Relaxed structures from a DFT study of a Si dangling bond (backed by two N and one O) near the interface of Si4O5N2 on Si(001)

They can include metastable forms and reference structures, such as a clean host or a free molecule. Learned potentials proposed many of the starting structures, and made any amorphous part.

A reaction's end (H7N22O54SSi154, net moment 1 μB), relaxed in HSE06:
238
Lattice="11.5491 0 0 0 11.5491 0 -0.5436 -0.5228 28.8671" pbc="T T T"
O 10.885 7.279 0.162
O 3.272 11.329 0.349
O 0.361 11.36 0.323
Si 10.269 11.423 0.521
Si 9.282 3.832 0.589
O 5.145 6.04 0.625
Si 4.911 11.256 0.642
Si 2.177 3.582 0.688
Si 4.553 7.542 0.684
Si 5.175 3.306 0.86
Si 9.447 7.451 1.001
Si 2.254 7.585 1.049
Si 1.813 11.359 1.137
Si 9.543 1.788 1.839
O 5.535 8.086 1.862
Si 9.535 9.578 1.973
Si 5.461 1.463 2.146
Si 5.458 5.253 2.069
Si 1.774 5.531 2.062
Si 1.819 1.834 2.248
Si 9.358 5.521 2.234
Si 5.51 9.675 2.307
Si 1.794 9.43 2.394
Si 7.562 1.72 3.276
Si 11.336 1.861 3.428
Si 7.379 5.608 3.438
Si 11.377 5.562 3.445
Si 7.599 9.655 3.399
Si 3.633 5.566 3.53
Si 11.316 9.455 3.528
Si 3.678 1.725 3.645
Si 3.665 9.572 3.754
Si 7.481 3.647 4.745
Si 7.485 7.615 4.715
Si 7.569 -0.066 4.828
Si 11.337 7.5 4.825
Si 11.347 11.448 4.793
Si 3.687 3.686 4.928
Si 11.36 3.704 4.872
Si 3.682 7.519 4.888
Si 3.626 11.451 5.066
Si 9.391 7.533 6.146
Si 9.463 -0.107 6.2
Si 1.732 3.682 6.242
Si 5.632 3.668 6.225
Si 9.398 3.696 6.172
Si 1.719 7.533 6.193
Si 5.628 7.557 6.191
Si 5.646 11.423 6.228
Si 1.651 11.434 6.26
Si 9.405 5.628 7.543
Si 1.697 9.473 7.537
Si 9.433 9.477 7.516
Si 1.712 1.779 7.615
Si 5.618 1.762 7.598
Si 9.443 1.79 7.577
Si 1.734 5.627 7.579
Si 5.638 5.625 7.553
Si 5.609 9.48 7.557
Si 3.67 1.747 8.919
Si 7.528 1.753 8.948
Si 3.688 5.63 8.912
Si 7.522 5.627 8.948
Si 11.343 5.63 8.921
Si 3.639 9.493 8.867
Si 7.53 9.485 8.915
Si 11.349 9.482 8.904
Si 11.355 1.776 8.96
Si 3.652 7.593 10.246
Si -0.178 -0.166 10.309
Si 3.654 -0.174 10.279
Si 7.52 -0.166 10.324
Si -0.181 3.696 10.286
Si 3.681 3.674 10.251
Si 7.515 3.68 10.271
Si -0.179 7.582 10.267
Si 7.525 7.575 10.28
Si 9.434 3.643 11.605
Si 1.768 3.656 11.619
Si 5.592 3.68 11.62
Si 1.743 7.553 11.646
Si 9.461 7.598 11.622
Si 5.573 7.655 11.6
Si 1.76 -0.179 11.681
Si 5.558 -0.17 11.658
Si 9.456 -0.164 11.68
Si 9.489 5.606 12.835
Si 5.528 5.69 12.834
Si 1.761 5.579 12.949
Si 1.744 1.755 13.038
Si 5.56 1.753 13.003
Si 9.446 1.76 13.038
Si 1.8 9.452 13.071
Si 5.611 9.511 13.104
Si 9.447 9.481 13.067
Si 7.513 5.779 14.011
Si -0.199 5.421 14.239
Si 3.692 5.66 14.306
Si -0.18 1.707 14.419
Si 7.484 1.719 14.355
Si 3.667 1.813 14.415
Si -0.154 9.4 14.389
Si 3.708 9.442 14.517
Si 7.555 9.614 14.503
Si 7.341 3.859 15.244
Si -0.107 7.339 15.52
Si 7.54 7.533 15.573
Si 3.625 3.795 15.746
Si -0.2 -0.241 15.775
Si 3.716 -0.103 15.78
Si -0.232 3.6 15.829
Si 3.736 7.454 15.867
Si 7.619 -0.017 16.027
Si 9.088 3.844 16.693
Si 5.65 4.43 16.776
Si 9.5 7.044 16.751
Si 1.694 6.849 16.938
Si 5.79 6.781 16.925
Si 1.728 0.162 16.983
H 1.712 1.662 17.011
Si 1.737 4.332 17.103
Si 5.565 -0.03 17.256
N 9.295 5.396 17.394
Si 9.675 -0.055 17.453
O 8.308 2.716 17.672
O 5.369 10.098 18.108
O 1.365 7.819 18.227
O 6.082 3.931 18.318
N 5.654 1.347 18.387
N 9.796 7.591 18.383
O 9.506 10.19 18.404
O 10.213 1.095 18.525
Si 6.936 2.567 18.544
O 6.288 6.955 18.482
O 2.043 3.649 18.585
Si 9.703 5.973 18.93
Si 1.835 -0.088 19.308
Si 9.421 8.902 19.376
N 3.576 -0.104 19.464
O 11.117 5.389 19.465
O 3.419 8.663 19.471
Si 4.44 9.926 19.453
Si 1.82 8.348 19.683
Si 4.552 1.302 19.754
N 1.027 1.433 19.922
Si 7.15 7.048 19.853
Si 10.855 1.282 20.022
O 7.526 2.25 20.007
N 7.841 8.632 19.969
Si 1.905 2.968 20.065
N 8.486 5.911 20.106
N 1.195 9.97 20.052
O 1.36 7.045 20.645
N 3.417 2.353 20.663
O 10.396 8.984 20.717
O 5.472 9.664 20.662
O 7.609 -0.344 20.773
Si 0.434 5.662 20.814
O 10.586 -0.052 20.873
O 10.196 2.466 20.923
H 6.152 6.843 20.906
O 1.306 4.245 20.978
Si 7.047 9.708 21.005
Si 7.136 1.159 21.153
Si -0.112 10.163 21.173
N 5.467 1.229 21.256
Si 8.999 5.643 21.718
N 10.737 5.866 22.03
H 2.804 8.56 22.004
Si 3.991 1.439 22.092
O 8.616 4.143 22.176
S 3.33 10.923 22.221
Si 9.266 2.674 22.258
O 8.032 1.628 22.406
O 8.054 6.668 22.551
O 7.278 9.237 22.551
O 0.414 10.331 22.702
Si 7.183 7.802 23.298
H 4.115 10.679 23.282
O 5.588 7.445 23.373
O 3.862 1.957 23.626
O 10.104 2.513 23.617
H 1.249 4.766 23.746
Si 10.925 6.167 23.723
O 10.739 7.746 24.086
Si 0.9 10.896 24.184
N 0.826 5.476 24.328
H 7.038 4.382 24.352
O 9.605 5.538 24.447
O 3.186 8.094 24.377
O -0.146 0.506 24.561
O 2.288 0.062 24.663
Si 4.672 7.516 24.708
N 7.781 7.756 24.907
Si 3.491 1.075 24.993
Si 10.394 1.677 24.963
N 0.819 9.479 25.138
N 7.08 4.962 25.176
Si 8.35 6.099 25.309
O 4.583 6.033 25.384
Si 10.847 8.753 25.359
O 4.822 0.267 25.453
O 9.725 9.909 25.481
O 9.118 0.944 25.643
Si 2.142 8.513 25.572
N 5.334 8.628 25.839
O 10.981 2.738 26.02
Si 1.308 5.566 25.984
Si 7.017 8.842 26.032
N 7.212 10.567 26.034
O 3.035 2.057 26.174
Si 5.719 5.167 26.185
O 1.755 7.094 26.243
Si 8.841 11.027 26.273
O 2.464 4.537 26.447
Si 5.867 -0.076 26.671
O 10.847 7.909 26.731
O 2.916 9.381 26.679
N 5.085 3.716 26.84
N 8.838 6.168 26.933
N -0.042 5.245 27.006
Si 3.393 3.366 27.071
Si 4.41 9.104 27.195
O 6.411 1.309 27.309
Si -0.421 3.606 27.367
O 6.274 6.065 27.426
Si 10.424 6.505 27.426
O 7.438 8.399 27.542
Si 7.611 6.819 27.942
N 5.057 10.538 27.902
O 9.173 11.023 27.865
Si 6.047 2.765 27.955
O 0.71 2.862 28.233
O 4.336 7.899 28.25
O 9.867 3.586 28.341
O 7.415 3.419 28.504
H 1.189 7.282 28.559
N 3.173 3.037 28.774
